First-principles data

MS2 predicts that the (11-20) surface of InGaAlP3 [P3m1] (7.9 Å film) (remark: doubtful: it includes the strain energy of another functional's geometry) has a surface energy of 0.79 J/m2.
LDA predicts that CaAl2Si2-type BaCd<sub>2</sub>As<sub>2</sub>(10-11) (6.9 Å film) (remark: doubtful: it includes the strain energy of another functional's geometry) has a surface energy of 0.83 J/m2.
SevenNet-l3i5 (machine-learned potential) gives orthorhombic CoPd<sub>2</sub>Ni(1 1 0) [Pmm2] (6.4 Å film) a surface energy of 1.28 J/m2.
SevenNet-l3i5 (machine-learned potential) predicts that monoclinic CoNiGeSi(0 0 1) [P2<sub>1</sub>] (4.6 Å film) has a surface energy of 0.90 J/m2.
rev-vdW-DF2 gives monoclinic TiMoAl<sub>6</sub>(0 1 0) [C2/m] (9.5 Å film) (remark: doubtful: it includes the strain energy of another functional's geometry) a surface energy of 1.99 J/m2.
MACE-MPA-0 (machine-learned potential) gives tetragonal YSc<sub>4</sub>N<sub>5</sub>(0 0 1) [I4/m] (9.1 Å film) a surface energy of 1.24 J/m2.
PET-OMat-S (machine-learned potential) predicts that rhombohedral Ga<sub>3</sub>Al<sub>2</sub>P<sub>2</sub>As<sub>3</sub>(11-20) [R3m] (6.0 Å film) has a surface energy of 0.70 J/m2.
PET-OMAD-S (machine-learned potential) gives orthorhombic HfWO<sub>4</sub>(0 1 0) [Cmmm] (10.4 Å film) a surface energy of 1.12 J/m2.
PET-OMat-S (machine-learned potential) predicts that the (11-20) surface of TaNbN2 [P-6m2] (6.0 Å film) has a surface energy of 2.18 J/m2.
LDA predicts that the (11-20) surface of GaAlNAs [P3m1] (5.3 Å film) (remark: doubtful: it includes the strain energy of another functional's geometry) has a surface energy of 0.57 J/m2.
r2SCAN gives cubic LiMg<sub>2</sub>Pt(1 1 0) [Fm-3m] (4.5 Å film) (remark: doubtful: it includes the strain energy of another functional's geometry) a surface energy of 1.01 J/m2.
PBEsol predicts that tetragonal RuFe<sub>2</sub>Ni(1 1 0) [P4/mmm] (4.2 Å film) (remark: doubtful: it includes the strain energy of another functional's geometry) has a surface energy of 2.65 J/m2.
PBEsol predicts that zircon-type ScPO<sub>4</sub>(1 1 0) [I4<sub>1</sub>/amd] (7.0 Å film) has a surface energy of 0.90 J/m2.
SevenNet-l3i5 (machine-learned potential) predicts that the (0001) surface of α-quartz GeO2 [P3121] (13.4 Å film) has a surface energy of 0.47 J/m2.
PBEsol predicts that the (11-20) surface of TaNbC2 [R-3m] (9.5 Å film) (remark: doubtful: it includes the strain energy of another functional's geometry) has a surface energy of 3.51 J/m2.
MACE-MPA-0 (machine-learned potential) predicts that tetragonal Bi<sub>2</sub>O<sub>2</sub>Se(1 0 1) [I4/mmm] (3.7 Å film) has a surface energy of 0.33 J/m2.
r2SCAN+rVV10 gives tetragonal NiRu(1 1 0) [P4/mmm] (7.2 Å film) (remark: doubtful: it includes the strain energy of another functional's geometry) a surface energy of 3.15 J/m2.
PBEsol predicts that the (100) surface of Cu2Sb-type MnAlGe [P4/nmm] (5.8 Å film) has a surface energy of 1.71 J/m2.
PBE gives hexagonal Ni<sub>2</sub>AsBi(11-20) [P-6m2] (3.8 Å film) (remark: doubtful: it includes the strain energy of another functional's geometry) a surface energy of 0.42 J/m2.
PBEsol gives tetragonal Ga<sub>5</sub>P<sub>2</sub>As<sub>2</sub>Sb(1 0 0) [I-4m2] (8.0 Å film) a surface energy of 0.69 J/m2.
PBEsol predicts that the (1 1 1) IrCs2Cl6 surface [Fm-3m] (5.8 Å thick film) has a surface energy of 0.08 J/m2.
LDA gives the (001) surface of rock-salt AgCl [Fm-3m] (8.4 Å film) (remark: doubtful: it includes the strain energy of another functional's geometry) a surface energy of 0.36 J/m2.
LDA predicts that rhombohedral CdSnPAs(11-20) [R3m] (4.2 Å film) (remark: doubtful: it includes the strain energy of another functional's geometry) has a surface energy of 0.54 J/m2.
PBE+U predicts that monoclinic NiWO<sub>4</sub>(0 0 1) [P2/c] (4.9 Å film) (remark: doubtful: it includes the strain energy of another functional's geometry) has a surface energy of 1.06 J/m2.
LAK predicts that α-quartz SiO<sub>2</sub>(10-10) (7.1 Å film) (remark: doubtful: it includes the strain energy of another functional's geometry) has a surface energy of 2.77 J/m2. In the lab, the (10-10) surface of SiO2 (P3221) shows a surface energy of 1.03 J/m² (quartz, (10-10) face).
PBE gives orthorhombic MoOS(1 0 0) [Cmmm] (10.4 Å film) a surface energy of 0.48 J/m2.
vdW-DF-C09 gives the (001) surface of Ni3In2Bi2 [C2/m] (5.1 Å film) a surface energy of 1.10 J/m2.
PW91 gives trigonal In<sub>2</sub>PSb(11-20) [P3m1] (4.4 Å film) (remark: doubtful: it includes the strain energy of another functional's geometry) a surface energy of 0.31 J/m2.
SevenNet-0 (machine-learned potential) gives the (11-20) surface of rhombohedral CsGeBr3 [R3m] (16.0 Å film) a surface energy of 0.03 J/m2.
PBEsol predicts that cubic LaIn<sub>3</sub>(1 1 1) [Pm-3m] (5.4 Å film) has a surface energy of 0.84 J/m2.
r2SCAN+rVV10 gives the (010) surface of Ni3Sn3Bi [Cm] (8.2 Å film) (remark: doubtful: it includes the strain energy of another functional's geometry) a surface energy of 1.21 J/m2.
MACE-MPA-0+D3(BJ) (machine-learned potential) gives tetragonal KLaTi<sub>2</sub>O<sub>6</sub>(1 0 0) [I-42m] (10.9 Å film) a surface energy of 1.17 J/m2.